Formula & Symmetry & System & Theory & Remark & Result & experiment \\
\hline
Ir3VCa2 & P63/mmc & neutral v_V, 36-atom cell & r²SCAN+SOC & - & near-Fermi-level density of states (DOS, window half-width ≈ 0.4 eV) 0.723 states/eV per atom & - \\
Ga3In3P4Sb2 & P1 & neutral Sb_i, 36-atom cell & DFT (r2SCAN) & - & near-Fermi-level density of states (DOS, window half-width ≈ 0.4 eV) 0.114 states/eV per atom & - \\
W6Ta5Ti & Immm & - & DFT (PBEsol) & - & mean atomic volume 16.4 Å³/atom & - \\
Cu2Nb3 & I4/mmm & - & PET-MAD-S 1.6 (machine-learned potential) & - & lowest optical phonon frequency at Γ (imaginary shown as negative) 96.66 1/cm & - \\
CdI2-type hafnium(IV) telluride & - & - & r²SCAN+rVV10 & - & near-Fermi-level density of states (DOS, window half-width ≈ 0.4 eV) 0.195 states/eV per atom & - \\
Al2CoTa (110) & P4/mmm & 12.0 Å film & DFT (LDA) & - & net magnetic moment μ 0.05 μB/atom & - \\
D019 SnTi3 (0001) & P63/mmc & 7.0 Å film & DFT (PBEsol) & - & work function φ 4.30 eV & - \\
indium monoarsenide (001) & P42/mnm & 10.8 Å film & hybrid DFT (HSE06) & - & valence band maximum below the vacuum level 5.20 eV & InAs (F-43m): ionisation energy = 5.3 eV (photoemission threshold) \\
Hf3BSe3 (010) & P21/m & 7.1 Å film & DFT (PBEsol) & - & near-Fermi-level density of states (DOS, window half-width ≈ 0.2 eV) 0.253 states/eV per atom & - \\
Ga2Zn2YSr (11-20) & P-3m1 & 4.4 Å film & hybrid DFT (HSE06) & doubtful: it includes the strain energy of another functional's geometry & E_surf 1.10 J/m^2 & - \\
TiAu3Zn3 & R-3 & - & hybrid DFT (HSE06) & - & near-Fermi-level density of states (DOS, window half-width ≈ 0.4 eV) 0.240 states/eV per atom; spin polarization P close to the Fermi level 2.93 %; largest atomic spin magnetic moment 0.972 μ_B & - \\
gallium orthotantalate (010) & Pna21 & 9.3 Å film & DFT (r2SCAN) & - & valence band maximum below the vacuum level 8.33 eV & - \\
InBi3Se6 & Cmc21 & - & SCAN+rVV10 & doubtful & CBM effective mass 0.17 m0 & - \\
Sc2YN3 & Pmmn & C_N (next to 4 Sc and 2 Y), 4.17% C & r²SCAN+rVV10 & doubtful: the moment doesn't fit the electron count, so bands are partly filled on this k-mesh & net magnetic moment of the simulation cell (spin only) 0.664 μ_B; largest atomic spin magnetic moment 0.297 μ_B & - \\
Zn3Hg2S2Te3 (010) & Imm2 & 8.5 Å film & MS0 & - & valence band maximum below the vacuum level 4.80 eV & - \\
CdHg3Te4 & Pmn21 & - & DFT (PBEsol) & - & calculated E_gap 0.00 eV & - \\
Y3Se2 (11-20) & R-3c & 13.7 Å film & HSEsol & - & near-Fermi-level density of states (DOS, window half-width ≈ 0.2 eV) 0.573 states/eV per atom & - \\
zirconium monogermanide (010) & Cmcm & 5.0 Å film & r²SCAN+SOC & - & work function φ 3.46 eV & - \\
La4PoTe3 & Pm-3m & Bi substituting for Po, 1 in 4 & DFT (PBEsol) & doubtful & substitution energy 0.29 eV & - \\
Nb3Ta4 (0001) & R-3m & 6.6 Å film & v2-sregTM & - & work function φ 3.88 eV & - \\
Ga6InP2As5 & Cm & neutral V_As (site 4 of 5), 42-atom cell & hybrid DFT (HSE06) & - & calculated widest gap in the density of states around EF 0.763 eV; calculated E_gap (HOMO-LUMO) 0.000 eV & - \\
ZnCuRbS2 & Cmme & - & DFT (PBEsol) & - & mean atomic volume 22.4 Å³/atom & - \\
GaMg2 (10-10) & P-62m & 6.7 Å film & DFT (LDA) & doubtful: it includes the strain energy of another functional's geometry & E_surf 0.88 J/m^2 & - \\
Al3CuTi2 & P3m1 & neutral V_Ti (next to 6 Al and 6 Ti), 24-atom cell, from the pure elements & OFR2 & doubtful: it includes the strain energy of another functional's geometry & formation enthalpy 2.29 eV & - \\
potassium lithium sulphate & P63 & neutral V_O (2-fold site), 42-atom cell, from the pure elements & DFT (LDA) & doubtful: it includes the strain energy of another functional's geometry & formation enthalpy 3.60 eV & - \\
AlRuVTa & F-43m & - & v2-sregTM & - & net magnetic moment μ 0.74 μB/atom & - \\
ZnAg2Ca3 (110) & P4/mmm & 7.7 Å film & DFT (PBEsol) & - & E_surf 0.71 J/m^2 & - \\
Rh4TiMg3 (11-20) & R-3m & 4.3 Å film & hybrid DFT (HSE06) & - & near-Fermi-level density of states (DOS, window half-width ≈ 0.2 eV) 0.388 states/eV per atom & - \\
ScYN2 & R3m & neutral V_Sc (site 2 of 4), 48-atom cell, from the pure elements & mBEEF & doubtful: it includes the strain energy of another functional's geometry & formation enthalpy 9.79 eV & - \\
Mn2Zn2Sn2AgCuSe8 & C2 & - & DFT (PBEsol) & - & ΔHf -0.32 eV per atom & - \\
Sb2AsS2 & C2/m & Bi_As, 1 in 6 & HSE06+D3(BJ) & - & substitution energy 0.33 eV & - \\
IrMnMoSi (110) & F-43m & 8.4 Å film & vdW-DF & doubtful: it includes the strain energy of another functional's geometry & E_surf 2.16 J/m^2 & - \\